Calculated properties

According to r²SCAN on HSE06 geometries, a boron vacancy neighboring magnesium replacing boron in BN (boron nitride) (No. 216) (charge -1, spin 1/2, about C1 symmetry) (remark: the ground state is unsure) has a sum of B atomic spin populations of -0.02 electrons, a sum of Mg atomic spin populations of 0.00 electrons and a sum of N atomic spin populations of 1.02 electrons.